First-principles data

ωB97M-V//ωB97X-D3(BJ) run on gaseous Mo(iPrCp)H2⁺, triplet, rearranged, cation of: dihydrido(isopropylcyclopentadienyl)molybdenum finished: relative electronic energy of the singlet (triplet = 0) = 0.27 eV, relative electronic energy of the quintet state (triplet = 0) = 0.44 eV
r2SCAN-D4//ωB97X-D3(BJ) run on gaseous WOI⁺, triplet, cation of: iodooxotungsten (remark: the singlet is spin-contaminated, so the true gap is probably about twice this) finished: relative electronic energy of the singlet (triplet = 0) = 0.22 eV
PBE0-D3(BJ)//ωB97X-D3(BJ) run on gaseous MoCl(PMe3)2⁻, triplet, anion of: chlorobis(trimethylphosphine)molybdenum (remark: the singlet is spin-contaminated, so the true gap is probably about twice this) finished: relative electronic energy of the singlet (triplet = 0) = 0.21 eV
PBE0-D3(BJ)//ωB97X-D3(BJ) run on gaseous TaMeCl3⁻, triplet, anion of: trichloro(methyl)tantalum (remark: the singlet is spin-contaminated, so the true gap may differ much; a ground state's spin is unsure) finished: relative electronic energy of the singlet (triplet = 0) = 0.19 eV
B2GP-PLYP-D3(BJ)//ωB97X-D3(BJ) run on gaseous RuH2F2, name: difluorodihydridoruthenium (remark: the singlet is spin-contaminated, so the true gap is probably about twice this) finished: relative electronic energy of the singlet (triplet = 0) = 0.43 eV
PBE0-D3(BJ)//ωB97X-D3(BJ) run on gaseous ReS2⁻, triplet, anion of: rhenium disulfide (remark: the singlet is spin-contaminated, so the true gap is probably about twice this) finished: relative electronic energy of the singlet (triplet = 0) = 0.28 eV
r2SCAN-D4//ωB97X-D3(BJ) run on gaseous Sn(OAc)⁻, triplet, rearranged, anion of: (acetato)tin (remark: the singlet is spin-contaminated, so the true gap is probably about twice this) finished: relative electronic energy of the singlet (triplet = 0) = 0.20 eV
PBE0-D3(BJ)//ωB97X-D3(BJ) run on gaseous VO(NH2)2⁻, triplet, anion of: diamidooxovanadium (remark: the singlet is spin-contaminated, so the true gap may differ much) finished: relative electronic energy of the singlet (triplet = 0) = 0.30 eV
ωB97M-V//ωB97X-D3(BJ) run on gaseous IrOI2⁻, triplet, anion of: diiodooxoiridium (remark: the singlet is spin-contaminated, so the true gap is probably about twice this) finished: relative electronic energy of the singlet (triplet = 0) = 0.25 eV
r2SCAN-D4//ωB97X-D3(BJ) run on gaseous TiF2(NH3), name: amminedifluorotitanium (remark: the singlet is spin-contaminated, so the true gap is probably about twice this) finished: relative electronic energy of the singlet (triplet = 0) = 0.31 eV
ωB97M-V//ωB97X-D3(BJ) run on gaseous Al(NH3)⁻, triplet, in loosely held pieces, anion of: amminealuminium (remark: the singlet is spin-contaminated, so the true gap is probably about twice this) finished: relative electronic energy of the singlet (triplet = 0) = 0.22 eV
r2SCAN-D4//ωB97X-D3(BJ) run on gaseous IrF(NH2)⁺, triplet, cation of: amidofluoroiridium (remark: the singlet is spin-contaminated, so the true gap is probably about twice this) finished: relative electronic energy of the singlet (triplet = 0) = 0.21 eV